DFT results

BaCu2O4 [Fmmm], temperature: 300
functional: Boltzmann equation in r²SCAN+U
r2SCAN+U BTE lattice thermal conductivity κ_lat at 300 K, averaged over x, y and z: 9.64 W/m-K
lattice thermal conductivity along the least conductive direction at 300 K (r2SCAN+U): 2.78 W/m-K
lattice thermal conductivity anisotropy κ_max/κ_min at 300 K (r2SCAN+U): 7.9
mean relative phonon linewidth at 300 K (r2SCAN+U): 1.8 %
off-diagonal share of the phonon thermal conductivity at 300 K in an r2SCAN+U BTE calculation: 5.19 %